Calculated properties

anatase TiO2 (I41/amd) with H on 3.12% of the O sites (1.8×10²¹ cm⁻³), periodic array of neutral dopants, at the undoped r2SCAN lattice, no spin-orbit coupling
functional: TASK on r²SCAN geometries
remark: not checked against measurements
Fermi level position above the conduction band edge of the undoped host in the rigid-band approximation (RBA) at the same electron count: 0.431 eV
Fermi-level density of states N(E_F) for the same number of electrons in rigid host bands: 8.7e+21 per eV per cm³

alpha-GaN, indium–vacancy defect pair (In_Ga–V_Ga), total spin moment of 1 μB in the -2 charge state and 0 μB in the -3 charge state
functional: DD-r²SCAN
remark: from an extrapolated curve; such barriers missed their lab check, and real ones can be far lower
classical hole-capture energy barrier from the crossing of the configuration-coordinate curves, initial charge -3: 2.17 eV

BH2* on Rh(111) at an acac precoverage of 1.9 nm⁻², 1.57 nm² cell, acac: acetylacetonate
functional: r²SCAN+rVV10//rev-vdW-DF2
remark: the same calculation in rev-vdW-DF2 missed its lab check on clean surfaces; the slab's lower magnetic state isn't used; the clean surface's cell may differ in width
ΔΔE_ads vs. clean surface (positive = weaker binding): 0.08 eV

tetragonal W2N (No. 141), freestanding 0.43 nm thick membrane with (100) surface orientation, made, number of atomic layers: 2, T: 300 K, transport axis: [001]
functional: PBEsol + non-self-consistent spin-orbit coupling on rescaled r²SCAN geometries
remark: not checked against measurements
ballistic Landauer conductance per width: 3.57 G₀/nm
area-specific ballistic conductance G_bal/A: 0.646 ×10¹⁵ S/m²
ratio of ballistic conductance per cross-sectional area to that of the bulk: 0.913
conductivity ratio σ/σ_bulk assuming equal, constant relaxation times: 0.642

F-passivated 2×1 Si(100) surface with each dimer atom capped by a single F, one impact of a neutral 5 eV Cl atom, incident at 0° to the surface normal, trajectory 1.31 Å and 0.63 Å from two Si atoms at depths of 2.5 Å and 3.9 Å below the top respectively, 0 K slab
functional: r²SCAN+rVV10 on r²SCAN geometries
remark: not checked against measurements; one trajectory, not a mean
post-impact energy change, relaxed slab holding the Cl plus departed species at rest, referenced to the pristine slab plus free projectile: -1.96 eV

4H-SiC, magnesium–phosphorus defect pair (Mg_Si–P_Si), 4H, charge state +1, S = 1, kk configuration on the Si sublattice, approx. C1 symmetry
functional: DD-PBE0 on HSE06 geometries
total spin population on the C atoms: 1.82 electrons
total spin population on the Mg atoms: 0.10 electrons
total spin population on the P atoms: 0.00 electrons
total spin population on the Si atoms: 0.08 electrons

gaseous TeH(OEt), name: ethoxohydridotellurium
functional: binary-encounter-Bethe (BEB) theory on G0W0 levels//ωB97X-D3(BJ)
remark: this method missed its lab check
σ_max (total electron-impact ionization): 13.3 Å²

hydroxylated α-Al2O3(1-102), with 4.1 terminal OH and 4.1 bridging OH per nm², after adsorbing 0.8 HF per nm², in-plane supercell area: 1.22 nm2
functional: r²SCAN+rVV10
remark: the starting surface has a lower form
valence band maximum of the slab's upper half relative to vacuum: -6.55 eV
lowest unoccupied state in the upper half of the slab, referenced to the vacuum level: -1.24 eV

Zr substituting for Ni at the Σ5 (210)[001] symmetric tilt grain boundary in CsCl-type NiAl, one Zr atom per 0.37 nm² of boundary, pulled along its normal at 0 K with the lateral lattice held, 88-site bicrystal 5.7 Å across at its narrowest with boundaries 14 Å apart
functional: r2SCAN
remark: not checked against measurements; the boundary with Zr gave way in part first, so it may depend much on the loading steps
relative difference in ideal tensile strength (segregated minus clean boundary): -22.8 %

shorted metal-ferroelectric-metal structure of Pca2_1 Hf0.5Zr0.5O2(001) with W(110) as top and bottom electrodes, 8 cation planes thick, ordered alloy, bcc W strained to fit the film, abrupt single-domain model, polarization counted from cubic fluorite, with Mo in place of all the outermost cations and 1 O added for each outermost cation at its top interface, polarized away from the top interface
functional: r²SCAN+rVV10
remark: not checked against measurements; sensitive to spin
mid-film electric displacement: 52.7 μC/cm²

Rh atom dissolved interstitially in amorphous GeS2, most stable site in each amorphous cell, cell-averaged
functional: PBEsol on r²SCAN geometries
remark: not checked against measurements; a learned potential made the glass; the guest binds to a flaw of the glass in some cells; charge or spin leaves the guest in some cells; an electronic state is unsure; inside a band
(3+/+) level relative to the valence band maximum: -0.47 eV

TiN(111) with NH adsorbed at 100% of the lattice positions that the next N atoms would occupy, surface N atom (bonded to 3 Ti, and to In of the adsorbate; level with the adsorbate-free surface's top heavy atom) beside the adsorbed product of the step N-H* + InMe3 → N-InMe2* + CH4, surface concentration Γ = 1.08 nm⁻²
functional: PBEsol ΔSCF on r²SCAN+rVV10 geometries
remark: its lab check passed, but had no case like this; an idealized termination; the product may have lower forms
E_B(N 1s) (E_F = 0, calibrated to one experimental line): 396.25 eV
N 1s binding energy shift relative to the substrate peak: -1.19 eV

unpassivated θ-TaN(0001), Ta-terminated, ordered monolayer of the thiol C8H18S (R-SH → RS* + ½ H2, R = octyl), Γ = 5.38 molecules nm⁻², 2/cell
functional: optB88-vdW on rev-vdW-DF2 geometries
remark: not checked against measurements; the uncoated surface has a lower, rebuilt form
energy change per molecule on reaction of the gas with the uncoated surface (negative if energy is released): -3.47 eV

hexagonal WC (No. 187), interstitial titanium atom
functional: PBEsol on r²SCAN geometries
remark: not checked against measurements
Ti defect formation energy (reference: elemental bulk Ti): 9.19 eV

amorphous gallium-zinc oxide (2:1 Ga:Zn), Zn atom (with a share of the trapped electrons; neighbours O at 1.98, 2.02 and 2.09 Å; nearest metal Ga at 2.37 Å; 3.27 Å from the defect) at interstitial H (charge -1; as a hydroxyl; nearest metals Ga at 2.4 Å, Ga at 2.4 Å, Ga at 2.6 Å, Ga at 2.9 Å and Ga at 3.0 Å)
functional: HSE06 ΔSCF on r²SCAN geometries
remark: not checked against measurements; a learned potential made the glass; metals trap two of the electrons; includes a lasting rearrangement of the glass; without the cell's charged background, about 0.2 eV higher per unit of positive charge
Zn 2p chemical shift in binding energy, referenced to the average of all Zn sites in the defect-free film: -0.26 eV

single cobalt atom supported on bare m-ZrO2(-111), unreacted adsorbed state
functional: PBEsol
remark: the same calculation in r2SCAN+rVV10 missed its lab check; rests on an intact structure that is metastable against reacting with the surface
adsorption energy relative to the isolated gas-phase atom (positive = exothermic): 2.12 eV